{"formula": "GaN", "sg": "P6₃mc, hexagonal", "case": "gallium vacancy at the mixed (a+c) threading dislocation, Burgers vector 1/3⟨11-23⟩, line along [0001], glide plane (1-100), lowest core structure found, one defect per 10.4 Å of line", "xc": "HSE06 on r2SCAN geometries", "remark": "the same calculation in r2SCAN missed its lab check in Si; the core shifts or is rebuilt, so it depends on the defects' spacing; may not be converged with the cell's size; the clean core glided as it trapped holes; a neighbour fills the vacancy at the core or in the bulk", "binding energy to the dislocation (positive = attractive) at a Fermi level 1 eV above the VBM [eV]": 6.63, "binding energy to the dislocation (positive = attractive) at a Fermi level 2.79 eV above the VBM [eV]": 3.96}